At the DFT (LDA) level, Co1 Cu1 O8 Rh4 (F-43m, no. 216) (remark: doubtful: it includes the strain energy of another functional's geometry) shows a ΔE_mix vs. Fd-3m CuRh2O4 and Fd-3m CoRh2O4 of -8.278 meV atom⁻¹.